Simulation summary

According to r2SCAN meta-GGA, tetragonal aluminum phosphate (AlPO4) [P-421c] has a magnetic moment of 0.00 μB/atom. At the r²SCAN+rVV10 level, Ba3La2As4 [Cmcm] (no spin) shows a calculated least direct gap of 0.53 eV. At the HSE06 hybrid DFT level, rhombohedral ordered Bi2Te1.5Se1.5 [R3m] shows a calculated least direct gap of 0.68 eV. At the r2SCAN meta-GGA level, NaAlSi2N4 [Pc] shows a volume of 10.4 Å³/atom. According to r2SCAN meta-GGA, cubic perovskite thallium manganese chloride [Pm-3m] has a calculated band gap of 3.67 eV. At the DFT (PBE) level, tetragonal LuAsTe [P4/nmm] shows a magnetic moment of 0.00 μB/atom. According to r2SCAN meta-GGA, cubic TaLuSr2O6 [Fm-3m] has a calculated band gap of 3.92 eV. At the HSEsol level, rhombohedral Ta4Ba5S15 [R-3m] shows a formation energy of -1.66 eV/atom. According to optB86b-vdW, monoclinic LiHCl2 [Cm] has a density of 1.69 g/cm³ and an energy above competing phases of 35 meV/atom. At the r²SCAN+D3 level, monoclinic iodine (I) [C2/m] (NM calculation) shows a density of 4.99 g/cm³ and a states at Fermi level of 0.09 per eV per atom. In experiments on I (Cmce), the density is 4.95 g/cm³ (printed as specific gravity). According to r2SCAN meta-GGA, Sc2AlSi2 [Pbam] has a magnetic moment of 0.00 μB/atom. According to r2SCAN meta-GGA, orthorhombic Au3Cu [Pmmn] has a density of 16.81 g/cm³, an energy above competing phases of 17 meV/atom, a cohesive energy of 3.55 eV/atom and a states at Fermi level of 0.27 per eV per atom.